Formula  Case  Theory  Remark  O 1s BE shift vs. mean O BE of the defect-free film [eV]
amorphous InGaZnO4  O atom (neighbours Zn at 2.09 Å (which has 5 O), Ga at 2.11 Å (5 O), In at 2.14 Å (5 O), In at 2.18 Å (5 O)), defect-free, quenched sample 2  r²SCAN ΔSCF  not checked against measurements; a learned potential made the glass  -0.35